At the MACE-MPA-0 (machine-learned potential) level, neutral titanium on the zirconium site (site 1 of 2) in orthorhombic Hf1 O8 Ti1 Zr2 (Cmm2) (24-atom supercell, referenced to the pure elements) shows an E_f of 1.13 eV.
At the DFT (PBEsol) level, a tungsten-for-titanium substitution in B2 TiRu (1/16 substitution) shows a near-Fermi-level density of states (DOS, window half-width ≈ 0.4 eV) of 0.375 states/eV per atom.
At the optB86b-vdW level, orthorhombic indium monoselenide (Pnnm) (remark: doubtful: it includes the strain energy of another functional's geometry) shows a formation energy of -0.47 eV atom⁻¹. Experimentally, InSe (phase not stated) has a formation enthalpy of -28.2 kcal/mol (298 K, combustion calorimetry).
According to r2SCAN meta-GGA, a (11-20)-oriented surface of trigonal Al1 As4 Ga3 (P3m1) (film 8.0 angstroms in thickness) has a VBM depth below vacuum of 5.53 eV.
At the DFT (PBEsol) level, neutral yttrium on the lithium site in monoclinic Ag1 Li1 P2 Y1 (P2/m) (30-atom supercell, referenced to the pure elements) shows an E_f of 0.60 eV.
At the DFT (PBE) level, the (0001) surface of WPb2 (P6222) (5.0 Å film) shows a work function Φ of 4.05 eV.
According to PET-MAD-S 1.6 (machine-learned potential), a neutral interstitial carbon atom in A15 niobium-germanium (Pm-3n) (in the niobium-rich limit, using a cell of 32 atoms) has an E_f of 1.18 eV.
At the r2SCAN meta-GGA level, a (10-10)-oriented surface of trigonal Mg3 S1 Se2 (P-3m1) (film 9.8 angstroms in thickness) shows a ⟨d_NN⟩ of 2.497 Å, a film thickness measured between the outermost atomic centers of 9.059 Å and a shortest interatomic distance of 2.335 Å.
According to DFT (PBE), a gallium-for-tin substitution (site 1 of 3) in hexagonal tin carbide (P6₃mc) (16.7% Ga substitution) has a unit-cell edge length a of 3.555 Å, a unit-cell parameter c of 17.44 Å, an average distance from the impurity site to the 4 nearest atoms of 2.121 Å and a lattice volume change on a per-atom basis of -3.270 %.
At the DFT (PBE) level, rhombohedral Ge1 Mg2 O6 Ti1 (R3) shows an atomic volume of 10.3 A^3/atom.
At the DFT (PBE) level, trigonal Al2 Ca1 Si2 (P-3m1) shows a near-Fermi-level density of states (DOS, window half-width ≈ 0.2 eV) of 0.136 states/eV per atom.
According to optB88-vdW, LaNiPt4 (Cmmm) has a near-Fermi-level density of states (DOS, window half-width ≈ 0.4 eV) of 0.840 states/eV per atom and a mixing enthalpy with respect to P6/mmm LaNi₅ and P6/mmm LaPt₅ of -46.22 meV/atom.
According to DFT (PBE), a chlorine-for-oxygen substitution in rutile titanium dioxide (1/16 substitution) (remark: doubtful: it includes the strain energy of another functional's geometry) has a ΔE_sub of 2.93 eV.
At the HSEsol level, scheelite-type AgTcO4 (I41/a) shows a calculated band-gap energy of 3.10 eV.
According to PBE+D3(BJ), trigonal Cd3 S1 Te2 (P31m) has a calculated band-gap energy of 0.34 eV.
At the MACE-MPA-0 (machine-learned potential) level, a silicon-for-phosphorus substitution (next to 2 B) in tetragonal B2 Ga1 P3 (I-4m2) (1/15 substitution) shows a ΔE_sub of 0.82 eV.